| Crystal | Space group | System | Method | Remark | Result |
|---|---|---|---|---|---|
| Br4 Fr3 K1 | Cmmm | -1.5% uniaxial strain along [010] | PET-MAD-S 1.6 (machine-learned potential) | doubtful: it relaxed to a cell whose proportions differ from the given one's by over 8% | energy relative to the unstrained structure 0.812 meV atom⁻¹; uniaxial stress (+ tensile, − compressive) -0.365 GPa |
| Sr3BiO6 | R-3 | +0.5% uniaxial strain along [0001] | MACE-MPA-0 (machine-learned potential) | - | energy relative to the unstrained structure 0.108 meV atom⁻¹; uniaxial stress (+ tensile, − compressive) 0.425 GPa |
| Cd5 S3 Se3 Zn1 | P3m1 | -1.5% biaxial strain in the (10-10) plane | Stillinger-Weber (force field) | - | energy relative to the unstrained structure 4.486 meV atom⁻¹; mean biaxial stress (tension positive) -1.921 GPa |
| Ge1 Mo1 Si1 | P3<sub>2</sub>12 | +1.5% biaxial strain in the (11-20) plane | DFT (PBEsol) | - | energy relative to the unstrained structure 8.499 meV atom⁻¹; mean biaxial stress (tension positive) 6.386 GPa |
| In3 Rh4 Sc1 | R-3m | +6.75% shear strain between [1-100] and [0001] | r2SCAN meta-GGA | - | energy relative to the unstrained structure 15.11 meV atom⁻¹; shear stress 4.372 GPa |
| C5 Mo2 Ti2 W1 | R3m | -1.2% biaxial strain in the (0001) plane | PET-OMat-S (machine-learned potential) | - | energy relative to the unstrained structure 4.482 meV atom⁻¹; mean biaxial stress (tension positive) -5.794 GPa |
| cubic antiperovskite Sr<sub>3</sub>SnO | - | -2% biaxial strain in the (001) plane | DFT (PBEsol) | - | energy relative to the unstrained structure 7.503 meV atom⁻¹; mean biaxial stress (tension positive) -2.394 GPa |
| Cd4 Hg1 S4 Te1 | Cm | -0.8% biaxial strain in the (001) plane | DFT (PBEsol) | - | energy relative to the unstrained structure 0.759 meV atom⁻¹; mean biaxial stress (tension positive) -0.489 GPa |
| BaSr2Ti3O9 | P-3m1 | +0.8% uniaxial strain along [11-20] | rigid-ion Morse (force field) | - | energy relative to the unstrained structure 0.591 meV atom⁻¹; uniaxial stress (+ tensile, − compressive) 1.932 GPa |
| rutile tin dioxide | P4<sub>2</sub>/mnm | +1.6% uniaxial strain along [110], other dimensions held | r2SCAN meta-GGA | - | energy relative to the unstrained structure 3.871 meV atom⁻¹; uniaxial stress (+ tensile, − compressive) 6.275 GPa |
| SrPbHf2O6 | Imm2 | +1.5% biaxial strain in the (100) plane, other dimensions held | MACE-MPA-0 (machine-learned potential) | - | energy relative to the unstrained structure 7.279 meV atom⁻¹; mean biaxial stress (tension positive) 5.252 GPa |
| As2 Na1 O7 Sc1 | C2 | +2% biaxial strain in the (001) plane | PET-OMAD-S (machine-learned potential) | - | energy relative to the unstrained structure 4.012 meV atom⁻¹; mean biaxial stress (tension positive) 2.343 GPa |